| crystal | space group | case | method | remark | result |
|---|---|---|---|---|---|
| anatase titania | - | Cr<sub>Ti</sub> defect, spin state with total moment 1 μB for defect charge +3 and 2 μB for defect charge +2 | r²SCAN | the same atoms are lower as another defect; the spin is unsure; a lower electronic state was found; the carrier changes its orbital on the way; from an extrapolated curve; such barriers missed their lab check, and real ones can be far lower | classical thermal barrier for electron capture from the 1D configuration-coordinate model, starting charge state +3 0.35 eV |
| Al(CH<sub>3</sub>)<sub>3</sub>* → Al(CH<sub>3</sub>)<sub>2</sub>* + CH<sub>3</sub>* on D0₂₃ ZrAl<sub>3</sub>(110) (Al-terminated) | - | - | rev-vdW-DF2 | this method missed its lab check; it probably has a faster way to split; further bonds break past the saddle; the top lies below the separated reactants or products | energy barrier for the surface reaction from the adsorbed initial state 0.01 eV; transition-state energy referenced to the vapour-phase reactant -1.22 eV |
| C-doped m-Hf<sub>0.5</sub>Zr<sub>0.5</sub>O<sub>2</sub> (P21/c), 3.12% of anion sites substituted, with 3.12% compensating O vacancies | - | no applied stress, one SQS realization with cell contents Hf<sub>16</sub>Zr<sub>16</sub>C<sub>2</sub>O<sub>60</sub> | HSE | - | mean static relative permittivity at constant strain 18.2; smallest principal component of the clamped static dielectric tensor 16.1; second-largest principal static permittivity at constant strain 18.9; highest principal static relative permittivity at constant strain 19.6 |
| gas-phase oxidative addition Rh(hfac)(CO)2 + N2H4 → Rh(hfac)(NH2)2(CO)2 | - | hfac: hexafluoroacetylacetonate | transition-state theory with Eckart tunneling on r²SCAN-D4//ωB97X-D3(BJ) | the same calculation in ωB97M-V missed its lab check on rates; spin-contaminated; may be far slower at low pressure | log10(k<sub>∞</sub>/cm³ molecule⁻¹ s⁻¹) at 100 °C -34.9; log10(k<sub>∞</sub>/cm³ molecule⁻¹ s⁻¹) at 200 °C -30.5; log10(k<sub>∞</sub>/cm³ molecule⁻¹ s⁻¹) at 300 °C -27.6; log10(k<sub>∞</sub>/cm³ molecule⁻¹ s⁻¹) at 400 °C -25.6 |
| Ir(111) (clean surface) | - | ordered monolayer of the alcohol C12H26O (R-OH → RO* + ½ H2, R = dodecyl), 4.49 molecules/nm², 2 per cell | r²SCAN+rVV10 on rev-vdW-DF2 geometries | this kind of calculation missed its lab check; such changes were mostly too negative | change in work function after coating (Δφ) -1.46 eV |
| the reaction Al(CH3)2Cl* → Al(CH3)Cl* + CH3* on Al/Rh-terminated RhAl(110) precovered with 3.0 CH2CHCH2 per nm² | - | 1.01 nm² cell | harmonic transition-state theory on r²SCAN+rVV10//rev-vdW-DF2 | the same calculation in rev-vdW-DF2 missed its lab check on clean surfaces' barriers; the barrier may be too high, as the path starts above the reactants' lowest state; may be too fast, as any rise to the separated fragments isn't counted | log10 of the forward rate constant in s⁻¹ at 200 °C 1.0; log10 of the forward rate constant in s⁻¹ at 300 °C 2.9; log10 of the forward rate constant in s⁻¹ at 400 °C 4.3; log₁₀ of the reaction probability per gas-surface collision at 300 °C, without blocking by the layer -1.0 |
| ruthenium aluminide | #221 | nickel replacing aluminum at the fault corresponding to the peak of the [001](110) GSFE curve | RPBE on r²SCAN geometries | not checked against measurements; the reference site may not be converged; this method finds another magnetic state; the straight path's top, though a path that relaxes sideways is lower | E<sub>seg</sub> at the near-fault site favoured by r2SCAN but not by this method, negative for binding 0.002 eV |
| titanium disilicide | #70 | Os<sub>i</sub> migration, axes labelled in order of increasing length, a to c | optB86b-vdW on r²SCAN geometries | not checked against measurements | migration barrier E<sub>m</sub> (∥ [110]) 0.45 eV; barrier to long-range 3D migration 0.56 eV; solution energy at the highest saddle point, relative to bulk Os 3.29 eV |
| amorphous oxide of In and Ga in the atomic ratio 1:1 | - | In atom (bonded to 5 O; 3.75 Å from the defect) at an O vacancy with one H 3.0 Å away (charge +1; as H on metal; the missing O was bonded to 2 In and 2 Ga; the metals nearest to the vacant site are In at 2.2 Å, Ga at 2.4 Å, Ga at 2.4 Å, In at 2.8 Å and Ga at 3.4 Å) | r²SCAN | not checked against measurements; a learned potential made the glass; without the cell's charged background, about 0.2 eV higher per unit of positive charge; with the core hole its sign may differ | In 1s binding energy shift in the initial-state approximation, relative to the In mean in the pristine film -0.07 eV; In 1s binding energy shift in the initial-state approximation, relative to the same atom without the defect -0.26 eV |
| gaseous SeCl(NiPr2) | - | name: chloro(diisopropylamido)selenium | ωB97X-D3(BJ) | - | Hirshfeld atomic charge of Se 0.16 e; Hirshfeld atomic charge of Cl -0.18 e; ligand charge (Hirshfeld), diisopropylamido 0.03 e |
| monoclinic hafnia | - | Sn<sub>Hf</sub>-Zr<sub>Hf</sub> associate, charge -1, spin 1/2, about C1 symmetry, nucleus: Zr with 7 O at 2.02 to 2.27 Å, part of the defect, 3.87 Å from the atom with the most spin | PBEsol on HSE06 geometries | this charge is never the stable one | C<sub>Q</sub>(⁹¹Zr) -26.4 MHz; Voronoi spin population of the atom 0.022 electrons |
| ZrO2 | P42/nmc | (001) surface, tetragonal structure, 15.7 Å slab, cut between atomic planes 0.56 Å apart, with O outermost on both sides, reconstructed in a cell of 3.60 × 7.20 Å, for the outermost O atom | r²SCAN | - | QTAIM atomic charge -1.28 e; closest O-Zr contact 1.988 Å |
| zircon-type hafnium orthosilicate | - | B<sub>Si</sub>-F<sub>O</sub> associate, charge +1, spin 1/2, about Cs symmetry, nucleus: Hf with 8 O at 2.04 to 2.38 Å, 2.38 Å from the atom with the most spin | r²SCAN on HSE06 geometries | the isotropic part lacks core polarization | A<sub>iso</sub>(¹⁷⁷Hf) -7.72 MHz; axial part (A∥ − A<sub>iso</sub>)/2 of the ¹⁷⁷Hf hyperfine tensor -0.49 MHz |
| T-phase (P4mm) PbTiO<sub>3</sub> (001) layer between two grounded Au (001) contacts | - | 16 cation planes terminated by TiO<sub>2</sub> (bottom) and PbO (top), fcc Au strained to the film's in-plane lattice, abrupt, single domain, up-polarized state reached by spontaneous back-switching from down, planes numbered from the bottom electrode | r²SCAN+rVV10 | not checked against measurements; the electrode is strained by up to 5.7% | average Bader charge of the cations in cation plane 7 2.31 e; average Bader charge of the cations in cation plane 8 1.43 e; average Bader charge of the cations in cation plane 9 2.31 e; average Bader charge of the cations in cation plane 10 1.43 e; average Bader charge of the cations in cation plane 11 2.31 e; average Bader charge of the cations in cation plane 12 1.43 e |
| amorphous oxide of In and Zn in the atomic ratio 1:3 | - | In atom (bonded to 5 O; 2.99 Å from the defect) at interstitial H (charge -1; as a hydroxyl; nearest metals Zn at 2.4 Å, Zn at 2.9 Å, In at 2.9 Å, Zn at 2.9 Å and In at 3.0 Å) | r²SCAN | such values missed their lab check, which had only other elements; a learned potential made the glass; it may ionize in a larger cell; metals trap two of the electrons, and in HSE06 such forms are almost never as stable as charge +1; includes a lasting rearrangement of the glass | nuclear quadrupole interaction constant C_Q(¹¹⁵In) -181 MHz; EFG asymmetry parameter η 0.22 |
| Si dangling bond (backed by three C) with added SH near the interface of nitrided SiO2 on the polar faces of 4H-SiC | - | 0.7 Å from interface 1 into the 4H-SiC, Si-face (0001) 4H-SiC in contact with nitrided SiO<sub>2</sub> | r²SCAN | one site in one model; its depth differs with its charge; this method missed its lab check | length of the S-H bond, charge 0 1.343 Å; harmonic S-H stretching-mode wavenumber (q = 0) 2650 cm⁻¹; fundamental S-H stretch frequency (anharmonic), charge state 0 2534 cm⁻¹; harmonic S–²H stretching frequency, charge state 0 1903 cm⁻¹; ν<sub>anh</sub>(S-D), charge 0 1843 cm⁻¹ |
| amorphous oxide of In and Ga in the atomic ratio 3:1 | - | O atom (bonded to 3 In and 1 Ga; 3.01 Å from the defect) at an O vacancy (charge 0; the missing O was bonded to 2 In and 2 Ga; nearest metals Ga at 1.7 Å, In at 2.3 Å, Ga at 2.4 Å, In at 2.5 Å and Ga at 3.5 Å) | LAK on r²SCAN geometries | such values missed their lab check; a learned potential made the glass; the structure isn't a minimum in HSE06; it may ionize in a larger cell | ¹⁷O QCC (C_Q) -3.73 MHz |
| α-cristobalite SiO<sub>2</sub> (101), 4.9 OCH<sub>3</sub> nm⁻² | - | one impact of a neutral 25 eV Ar atom, normal incidence, aimed 0.1 Å from the highest Si atom, on a line passing 1.24 Å from H 1.9 Å above the top and 1.33 Å from C 0.8 Å above the top, slab at 0 K | r²SCAN molecular dynamics | one trajectory, not a mean | largest depth attained by Ar along the inward normal from the uppermost host atom (negative above it) 0.76 Å; nearest approach of the impinging particle to any carbon atom 2.06 Å; nearest approach of the impinging particle to any hydrogen atom 1.80 Å; nearest approach of the impinging particle to any oxygen atom 1.75 Å; nearest approach of the impinging particle to any silicon atom 2.37 Å |
| bare (0001)-oriented Ru | - | band of the symmetric C-H stretch of CH2 bonded to C and S (one mode per cell) at the reacting site after the step EtSH → SEt* + H* (EtSH dissociates at a bond to H), cell area 1.0 nm² | r²SCAN+rVV10 | not checked against measurements; the product may have lower forms | infrared intensity I<sub>⊥</sub> (per cell, field perpendicular to the surface plane) 0.7 km/mol |
| h-BN-like bulk Al<sub>0.75</sub>Sc<sub>0.25</sub>N (layers kept flat) with 4.17% cation-site Ca and 4.17% anion-site O substitution | - | no applied stress, one SQS realization with cell contents Al<sub>34</sub>Sc<sub>12</sub>Ca<sub>2</sub>N<sub>46</sub>O<sub>2</sub> | r²SCAN | not checked against measurements | energy referenced to the wurtzite polymorph 135.0 meV per formula unit |
| a-InGaZnO (In:Ga:Zn = 1:3:2) | - | Ga atom (neighbours O at 1.85, 1.87 and 1.87 Å; H at 1.61 Å; nearest metal Zn at 2.87 Å; 1.61 Å from the defect) at an O vacancy holding one H (charge +1; as H on metal; the missing O was bonded to 2 Ga and 2 Zn; nearest metals Zn at 1.7 Å, Ga at 1.9 Å, Ga at 2.3 Å, Zn at 2.4 Å and Ga at 3.4 Å) | LAK on r²SCAN geometries | such values missed their lab check; a learned potential made the glass | ⁷¹Ga C_Q 13.8 MHz; EFG asymmetry parameter η 0.40 |
| the third transition state in the aqueous cleavage of the Si-Si bond of Si(OH)3-SiH2F (a cluster model of silicon) by HF2⁻ | - | 3 further explicit waters, etchant at 1 mol/L, associative path; at this point: H transfer | ωB97M-V/SMD//B3LYP-D4 | - | net atomic charge of the silicon centre from intrinsic atomic orbitals 1.96 e; IAO charge q(Si) of the leaving atom 0.50 e |
| reconstructed amorphous Al<sub>2</sub>O<sub>3</sub> with F | - | recoil ejection of F from the surface, outermost F atom with 1 F-Al bond to the surface, recoil along the outward surface normal, 1.11 nm² cell, 0 K | r²SCAN+rVV10 on r²SCAN geometries | not checked against measurements; a learned potential made the glass | neutral F removal energy at frozen geometry 7.06 eV |
| Mg_Si substitutional defect at the coincidence-site interface of tetragonal-phase WSi<sub>2</sub>(110) and Ti-terminated TiN(111) | - | 1 solute per 0.71 nm², 4:9 surface unit cell match, twist angle 0.2°, TiN strain 1.2% and 0.4% | RPBE | not checked against measurements; an idealized interface, with no sites tried inside the TiN | min E<sub>seg</sub> vs. substitutional solute in bulk WSi<sub>2</sub> (E<sub>seg</sub> < 0: segregation favored) 0.12 eV |